Calculated properties

Within rev-vdW-DF2, the reaction SiH3CH3* → CH3* + SiH3* on Mo/Si-terminated tetragonal MoSi2(110) is found to have a C-Si distance in the transition state (breaking bond) of 2.30 Å, a magnitude of the transition state's imaginary frequency (rigid slab) of 170 cm-1, a net Bader charge on the adsorbate in the transition state of -0.52 e and a zero-point correction to the forward barrier of 0.02 eV.

Within r2SCAN on HSE06 geometries, the Ga_As-v_As associate in cubic gallium arsenide (charge 0, spin 1/2, about C1 symmetry, nucleus: As with 4 Ga at 2.45 to 2.50 Å, 4.12 Å from the atom with the most spin) (remark: the isotropic part lacks core polarization; in a test radical the isotropic part was over 25% off the all-electron value) is found to have an isotropic ⁷⁵As hyperfine coupling a of 70.0 MHz and an axial ⁷⁵As hyperfine coupling b (A∥ = a + 2b) of 23.0 MHz.

Within r2SCAN+rVV10, antiparallel bilayer MgI2 sliding from AbC AcB to AbC BaC stacking (site order: bottom to top, uppercase = anion) (remark: not checked against measurements) is found to have a change in the electrostatic potential step (vacuum above minus below) of -8.0 mV, a switchable 2D polarization (half the magnitude of the change in the vertical dipole per area) of 0.036 pC/m, an interlayer binding energy of 10.97 meV/Å², a sliding barrier of 13.40 meV per unit cell, a sliding barrier per area of 0.897 meV/Å² and a peak interlayer shear stress of 188 MPa.

Within ωB97M-V//r2SCAN+rVV10 with a CCSD(T) cluster correction, the etch step (*O)SiF3 + HF(g) + NH3(g) → *OH + NH3(g) + SiF4(g) (HF breaking the last Si-O back bond, with NH3 as the proton's relay; once the site has reacted with 1 HF) on amorphous SiO2 surface bearing 4.1 OH per square nanometre (four-coordinate silicon site, initial bond distances 1.56, 1.57 and 1.57 Å to fluorine and 1.59 Å to oxygen, 1.45 nm² cell) (remark: not checked against measurements; a proton is already shared or passed in the adsorbed state; one patch of a glass that a learned potential made; one site of one small amorphous model; the surface is metastable, as it has a lower form) is found to have a co-adsorption energy of both molecules before reaction (negative if bound) of -1.38 eV.

Within optB88-vdW//rev-vdW-DF2, Rh(CH2CHCH2)(CO)2* → Rh(CH2CHCH)(CO)2* + H* on Rh(211) precovered with 7.5 NH/nm² (lateral cell area: 1.07 nm²) (remark: the same calculation in rev-vdW-DF2 missed its lab check on clean surfaces' barriers; the layer rearranges into a higher form than its reference, and a lower one may exist; it binds differently on the clean surface) is found to have an energy of the transition state less that on the clean surface, both relative to the gas of 2.79 eV.

the gas-phase formation of SiF(CH2CH3)3 and Zn(C2H5)F from SiF2(CH2CH3)2 and Zn(C2H5)2 via ligand exchange was studied in ωB97X-D3(BJ), where its Si-C distance (new bond in the first product) equals 1.87 Å, its Si-C Mayer bond order (new bond in the first product) equals 1.09, its Hirshfeld charge on the Si in the first product equals 0.43 e, its Zn-F distance (new bond in the second product) equals 1.76 Å, its Zn-F Mayer bond order (new bond in the second product) equals 0.79 and its Hirshfeld charge on the Zn in the second product equals 0.56 e.

Within LAK on r2SCAN geometries, an In atom (bonded to 6 O; 3.09 Å from the defect) at interstitial H (charge -1; as a hydroxyl; nearest metals Zn at 2.5 Å, In at 2.6 Å, In at 2.6 Å, In at 2.7 Å and In at 3.1 Å) in non-crystalline In-Zn oxide of metal composition In:Zn = 5:1 (remark: such values missed their lab check, which had only other elements; a learned potential made the glass; it may ionize in a larger cell; metals trap two of the electrons, and in HSE06 such forms are almost never as stable as charge +1; includes a lasting rearrangement of the glass) is found to have a quadrupole coupling C_Q of ¹¹⁵In of -283 MHz.

Within RPBE//rev-vdW-DF2, the reaction Ir(EtCp)(cod)* + O* → Ir(EtCp)* + cyclo[CH(O)CH2CH2CHCHCH2CH2CH]* on Ir(100) (cod: 1,5-cyclooctadiene) (remark: the path may rise further; only an estimate, as no saddle converged) is found to have an activation barrier from the separately adsorbed reactants of 0.84 eV.

Within HSE06 (relaxed in HSE06), interstitial O2 in low-density a-InGaZnO4 (5.53 g/cm³) (remark: a learned potential made the glass; not checked against measurements; it may sooner change its charge at most sites; a lower hop is often missed; one hop doesn't show how mobile it is) is found to have a standard deviation over sites beside voids of the lowest single-hop barrier (charge 0, O2 moves to another place) of 0.96 eV.

Ge(100)-(2×1) with one OH and one H on each dimer, all OH on the same side of the dimer row, after replacing 2.3 OH per nm² by Cl (A = 1.28 nm² per surface cell) was studied in r2SCAN+rVV10, where its number of broken back bonds in the cell equals 0.

An isolated [100] nanowire with a diameter of 1.02 nm, made of titanium trialuminide in I4/mmm, #139 (D0_22, 20-atom repeat unit (Al15Ti5)) was studied in RPBE on rescaled r2SCAN geometries (remark: functionals differ widely on its moments), where its density of states at the Fermi level equals 0.589 states/(eV atom).

Within r2SCAN+rVV10, β-Si3N4(0001) with 6.0 OH and 6.0 NH per nm², after adsorbing 5.3 HF per nm² (1.50 nm² cell) (remark: a rebuilt layer, which a real surface needn't reach; from a provisional projection; the starting surface has a lower form) is found to have a mean H-N ICOHP (added H bonded to 1 N) of -8.99 eV and a mean H-N bond order ICOBI (added H bonded to 1 N) of 0.85.

Ni in Fm-3m (in shear on (110) along [001], other stresses relaxed) was studied in PBEsol (remark: past the first instability in PBEsol), where its strain energy (at 32.4% shear strain) equals 394.9 meV/atom, its strain energy (at 33.2% shear strain) equals 406.5 meV/atom and its strain energy (at 35% shear strain) equals 420.6 meV/atom.

An N atom (in C8H21N2Si; bonded to H, C and Si, and to Si of the surface) of reacted SiH2(NHtBu)2 (split into C8H21N2Si (on Si) and H (on Si)) on bare Si(100) p(2×2) surface with tilted dimers (surface concentration Γ = 0.42 nm⁻²) was studied in r2SCAN ΔSCF on r2SCAN+rVV10 geometries (remark: not checked against measurements; other products may be lower), where its core-level N 1s binding-energy shift (relative to N bonded to H, C and Si in gaseous SiH2(NHtBu)2) equals 1.17 eV, its initial-state part of the N 1s shift (relative to N bonded to H, C and Si in gaseous SiH2(NHtBu)2) equals 3.43 eV and its final-state (screening) part of the N 1s shift (relative to N bonded to H, C and Si in gaseous SiH2(NHtBu)2) equals -2.26 eV.

A Zn atom (bonded to 4 O; 3.70 Å from the defect) at interstitial H (charge +1; as a hydroxyl; nearest metals Zn at 2.3 Å, Zn at 2.3 Å, Ga at 2.4 Å, Zn at 2.5 Å and Ga at 3.0 Å) in non-crystalline Ga-Zn oxide of metal composition Ga:Zn = 1:1 was studied in r2SCAN (remark: not checked against measurements; a learned potential made the glass; without the cell's charged background, about 0.2 eV higher per unit of positive charge; with the core hole its sign may differ), where its initial-state Zn 1s binding-energy shift (relative to its element's mean in the defect-free film) equals 0.17 eV and its initial-state Zn 1s binding-energy shift (relative to the same atom without the defect) equals 0.09 eV.

B_i in an a-HfO2 stack with TiN(001) electrodes on both sides (interface #1, 1.3 Å from the electrode's outermost atomic layer, 8.6×10¹³/cm²) was studied in HSE06 (remark: one site in one model), where its number of Bader electrons that the electrode gains from the defect equals 0.73 and its Bader charge of the B atom equals 1.00 e.